Q: What does DFT-LDA give for the (100) surface plane of LaBS$_{3}$ (P2$_{1}$/m, No. 11) (15.1 Å film)?
A: The electron affinity is 4.24 eV.

Task: estimate the HSE06 hybrid DFT result for the (11$\bar{2}$0) surface plane of AuCoS$_{2}$ (P6$_{3}$/mmc, No. 194) (6.6 Å film).
Answer: electron affinity 4.89 eV

Task: estimate the HSEsol result for the (11$\bar{2}$0) surface plane of LaIrZn (P$\bar{6}$m2, No. 187) (8.6 Å film).
Answer: mean density of states in a window of roughly ±0.2 eV centred on E$_{F}$ 0.384 states/eV per atom

Q: What does r2SCAN meta-GGA give for a neutral Al vacancy in PdNi3Ga3Al (R3) (32-atom cell)?
A: The mean density of states in a window of roughly ±0.4 eV centred on E$_{F}$ is 0.454 states/eV per atom.

Task: estimate the DFT (PBEsol) result for the (110) surface plane of La$_{2}$AgP$_{2}$O (C2/m, No. 12) (8.0 Å film).
Answer: ionisation energy 3.19 eV

Task: estimate the r2SCAN+D3(BJ)-ATM result for Sc4Pt2PdAg (R-3m).
Answer: mean density of states in a window of roughly ±0.4 eV centred on E$_{F}$ 0.634 states/eV per atom

Task: estimate the MACE-MPA-0 (machine-learned potential) result for Cs$_{3}$RbNa$_{2}$As$_{2}$ (P3m1, No. 156).
Answer: polycrystalline shear wave velocity 1.226 km/s and Θ$_{D}$ (elastic) 115.9 K

Task: estimate the r2SCAN meta-GGA result for the neutral point defect Vac$_{Ge}$ in Sr$_{4}$Zn$_{3}$Ge (Pmm2, No. 25) (32-atom cell).
Answer: maximum host-atom displacement 0.147 angstrom

Q: What does HSE06 hybrid DFT give for the point defect Ni$_{Al}$ in RuAl$_{2}$ (I4/mmm, No. 139) (1 in 18) (remark: doubtful)?
A: The total magnetic moment per cell is 0.000 μB and the maximum atom-resolved spin moment is 0.000 μB.

Q: What does SCAN+rVV10 give for Pb$_{8}$Mg$_{2}$TeS$_{5}$Se$_{4}$ (Amm2, No. 38)?
A: The harmonic average of the effective mass of holes over crystal directions is 0.193 m_e.

Q: What does HISS give for the (001) surface plane of ScFe$_{4}$As$_{2}$ (P4$_{2}$/mnm, No. 136) (9.3 Å film)?
A: The calculated band gap E$_{g}$ is 0.00 eV.

Q: What does PET-MAD-S 1.6 (machine-learned potential) give for K$_{3}$F$_{2}$Br (Immm, No. 71)?
A: The bulk modulus B$_{0}$ is 24 GPa.